Formula & Space group & Functional & Remark & Result \\
\hline
CsTlMnCl4 & P21/m, #11 & r²SCAN+U+rVV10 & - & Mn–Cl nearest-neighbor distance 2.33 Å; Tl–Cl nearest-neighbor distance 3.14 Å; Cs–Cl nearest-neighbor distance 3.37 Å \\
Co3Rh & Pm-3m & r2SCAN & - & real part of the dielectric function at 633 nm -7.2; optical dielectric constant (imaginary part, 633 nm) 28 \\
TlPrTe2 & R-3m, #166 & HSE06 & 4f levels left out & calculated energy band gap 0.95 eV \\
CrFeNi2 & I-4m2, #119 & r2SCAN & - & magnetization M 0.10 Bohr magnetons per atom \\
Hf2ON2 & P1, #1 & r²SCAN shifted to the HSE06 gap & - & static index of refraction (electronic only) 2.48; optical permittivity ε_opt 6.13; n at 589 nm 2.57; long-wavelength refractive-index anisotropy 0.034; Δn(589 nm) 0.040; Abbe value 21 \\
PuAu2Zn & R-3m, #166 & r2SCAN & - & magnetization M 0.00 Bohr magnetons per atom \\
BaLaAuSe2S & Cmcm, #63 & r²SCAN+rVV10 & - & energy separation between the two highest valence bands 0.10 eV \\
CrPt2Sn4 & R-3m, #166 & r2SCAN & - & on-site magnetic moment m_Cr 3.56 Bohr magnetons \\
α-quartz BeF2 & - & r²SCAN with spin–orbit coupling & - & r2SCAN+SOC band gap 9.43 eV \\
Ba2HfZrN4 & P4mm, #99 & r2SCAN & - & hole effective mass in the ab plane 0.47 m_0; effective hole mass along the crystallographic c axis 4.2 m_0 \\
Rh2IrPt & Pmmm, #47 & r2SCAN & - & volume per atom 14.2 Å³ per atom \\
HfI4 & C2/c, #15 & HSE06 & - & calculated energy band gap 2.86 eV \\
Y4NiRh & C2/c, #15 & r2SCAN & - & interband part of Im ε(ω) at a photon energy of 0.5 eV 82; interband part of Im ε(ω) at a photon energy of 0.75 eV 43; interband part of Im ε(ω) at a photon energy of 1 eV 32; interband part of Im ε(ω) at a photon energy of 1.25 eV 24; interband part of Im ε(ω) at a photon energy of 1.5 eV 18; interband part of Im ε(ω) at a photon energy of 2 eV 14 \\
C5H7N2O3PZn & P21/c, #14 & r²SCAN+rVV10 & - & distance to the convex hull 146 meV atom⁻¹; cohesive energy 4.74 eV/atom; density 2.17 g/cm³ \\
Pd4Cu5 & I4/mmm & r2SCAN & - & interband part of Im ε(ω) at a photon energy of 3 eV 10; interband part of Im ε(ω) at a photon energy of 5 eV 6.1 \\
BaSbF5 & Pbcm & GW (G0W0 from r²SCAN) & - & calculated energy band gap 8.02 eV \\